Computed values

| Compound | Symmetry | Case | Method | Remark | Result |
|---|---|---|---|---|---|
| InGaZnO4 (IGZO) | P2/m, no. 10 | vacancy on the In sublattice (V_In), cation-ordered structure, lowest-energy configuration for each charge state | HSEsol | not checked against measurements | relaxation volume in charge state -3 with the Fermi level at the valence band maximum 1.4 Å^3; defect relaxation volume in charge state -3 at EF = E_CBM -9.5 Å^3; linear strain dependence of the formation energy under in-plane biaxial tension on (001), defect charge -3, Fermi level pinned at the valence band edge -73 meV/%; linear coefficient of E_f(ε) for uniaxial stress in the [100] direction, ε > 0 in tension, charge state -3, εF at the VBM -5 meV/% |
| clean, distorted cubic TaN(100) surface | - | C atom (bonded to N and 2 C) of intact adsorbed aniline, adsorption density 0.65 nm⁻² | PBEsol ΔSCF on r2SCAN+rVV10 geometries | not checked against measurements; the thin slab distorts; the surface is metastable, as it has a lower form; the slab is probably too thin, so it may be 0.4 eV off | core-level C 1s binding-energy shift (relative to C bonded to N and 2 C in gaseous aniline, after adding the adsorbate-free surface's work function) -2.22 eV |
| rock salt AlN with Hf on 18.8% of the cation sites and compensating vacancies on 6.25% of the cation sites | - | stress-free, one quasi-random Al36Hf9N48 cell | PBEsol | the same calculation in r2SCAN+rVV10 missed its lab check | energy relative to the wurtzite-type (B4) structure 73.7 meV per formula unit |
| AlMe2Cl adsorbed on AlN(10-10), with one F on each top Al and one H on each top N | - | coverage 1.08 per nm², intact | ωB97M-V//r2SCAN+rVV10 | not checked against measurements; counts from the monomer, though the vapour can be largely dimers | energy of adsorption, negative when adsorption is favorable -1.19 eV |
| cubic diamond (carbon) | - | N on a lattice site (N_C), charge 0, 1 unpaired e⁻, defect conc. 1E20/cm³ | PBEsol (partly with r2SCAN force constants) + T-matrix and Boltzmann transport | the same calculation in r2SCAN missed its lab check; leaves out scattering by the defect's spin or reorientation; from a small supercell, whose images affect the defect strongly | mean defect scattering rate of 4 THz phonons 0.10 ns⁻¹; mean defect scattering rate of 6 THz phonons 0.56 ns⁻¹; mean defect scattering rate of 8 THz phonons 2.1 ns⁻¹; mean defect scattering rate of 12 THz phonons 19 ns⁻¹; mean defect scattering rate of 16 THz phonons 74 ns⁻¹; mean defect scattering rate of 24 THz phonons 61 ns⁻¹ |
| Sc-doped polar orthorhombic ZrO2 (Pca2₁) with Sc on 6.25% of cation sites and charge-compensating vacancies on 1.56% of O sites | - | ε = -3% (biaxial), (001) film, Zr30Sc2O63 SQS supercell, uniform P reversal, spacer and polar layers trading places | HSE06 on r2SCAN+rVV10 geometries | - | calculated energy band gap (at the transition state) 5.2 eV |
| Σ3 (111)[1-10] symmetric tilt grain boundary in L12 Al3Sc | - | - | r²SCAN | - | smallest distance between two Al atoms 2.74 Å; shortest Al-Sc contact 2.88 Å; smallest distance between two Sc atoms 4.07 Å |
| a-SiO2 with 4.1 surface OH sites per nm² | - | band of the antisymmetric deformation of CH3 bonded to C (2 modes per cell) at the reacting site after the step O-H* + Si(nPr)Cl3 → O-Si(nPr)Cl2* + HCl, 1.5 nm² surface cell | rev-vdW-DF2 | not checked against measurements; one small patch, and a learned potential made the glass; the product may have lower forms | IR band intensity per simulation cell (electric field along the surface normal) 5.7 km/mol |